alpha-Al2O3, Hf substitutional on Al paired with a Mg substitutional on Al, charge -1, spin 1/2, about C3 symmetry, nucleus: Al with 6 O at 1.85 to 1.98 Å, 5.07 Å from the atom with the most spin, mean of 3 alike; r2SCAN on HSE06 geometries (remark: the isotropic part lacks core polarization); a_iso(²⁷Al) 5.40 MHz; ²⁷Al dipolar hyperfine coupling b (A_∥ = a_iso + 2b) 0.31 MHz
clean β-Mo2N (001) surface, ordered monolayer of the thiol C18H38S (R-SH → RS* + ½ H2, R = octadecyl), surface density 3.69 molecules per nm², 2 in each cell; rev-vdW-DF2 (remark: this kind of calculation missed its lab check; r2SCAN+rVV10's magnetism here may be an artefact; such changes were mostly too negative); work function change upon coating -0.97 eV
amorphous In-Ga mixed oxide with a molar In-to-Ga ratio of 2:1, O atom (bonded to 2 In and 1 Ga at 1.98 to 2.16 Å), quenched sample no. 4, free of defects; r2SCAN with semicore states (remark: such values missed their lab check; a learned potential made the glass); nuclear quadrupole coupling constant C_Q of ¹⁷O 4.47 MHz
the reaction SiBrCl3* → SiCl3* + Br* on Si-terminated ZrSi2(021) (axes c < a < b); harmonic transition-state theory on RPBE//rev-vdW-DF2 (remark: DFT didn't follow the whole path; the reactant is unbound in this method, so this means little); log10 of the rate constant of the forward reaction in s⁻¹ at 200 °C 5.8; log10 of the rate constant of the forward reaction in s⁻¹ at 300 °C 7.0; log10 of the rate constant of the forward reaction in s⁻¹ at 400 °C 7.8
splitting of surface-bound N2H4 into surface-bound NH2NH and H on the rhodium (211) surface already carrying 1.7 cyclopentadienyl ligands per square nanometer, lateral cell area: 1.78 nm²; r2SCAN+rVV10//rev-vdW-DF2 (remark: not checked against measurements; the search may have missed a lower arrangement of the layer; the slab's lower magnetic state isn't used); ΔE_rxn (species adsorbed separately) -0.53 eV
α-cristobalite SiO2(101) with 4.9 single silanols per nm², band of the Si-O stretch of O bonded to Ga and Si (mixed with the Ga-O stretch of O bonded to Ga and Si; one mode per cell) at the reacting site after the step Ga-O-H* + HfCl4 → Ga-O-HfCl3* + HCl (earlier: GaMe3 binds at O-H and loses Me as CH4, then H2O replaces the grafted group's Me with OH, releasing CH4 (twice)), 1.6 nm² cell; r2SCAN+rVV10 (remark: such values missed their lab check in r2SCAN+rVV10; the product may have lower forms); band position (harmonic approximation) 1087 1/cm; ω_harm (D in place of H) 1084 1/cm
a 2-atom Zn cluster on monolayer h-BN, lowest flat-lying form; r2SCAN+rVV10; min. d(Zn–Zn), intracluster 3.01 Å; nearest-neighbor distance to a surface B atom 3.30 Å; net Bader charge of the cluster 0.04 e; Σm_Hirshfeld over the cluster atoms (spin only) 0.0 μ_B; adhesion energy from a single-point free-cluster reference at the supported geometry (positive if bound) 0.30 eV
amorphous In-Ga-Zn oxide (In:Ga:Zn = 1:1:2), Zn atom (bonded to 4 O; 3.62 Å from the defect) at interstitial H (charge +1; as a hydroxyl; nearest metals Zn at 2.3 Å, Zn at 2.4 Å, Ga at 2.8 Å, Zn at 3.1 Å and Ga at 3.2 Å); r²SCAN (remark: not checked against measurements; a learned potential made the glass; without the cell's charged background, about 0.2 eV higher per unit of positive charge; with the core hole its sign may differ); Zn 1s BE shift (initial state only) vs. mean Zn BE of the defect-free film -0.09 eV; initial-state zinc 1s core-electron binding energy minus that of the same atom without the defect 0.08 eV